Calculated properties

According to DFT (PBE), CrRe2 [P-3m1, No. 164] has a lattice parameter along the a axis of 2.728 angstrom, a unit-cell edge length c of 6.560 angstrom, a density ρ of 16.67 g/cm³, a mean nearest-neighbor separation of 2.652 angstrom and a separation of the closest pair of atoms of 2.652 angstrom.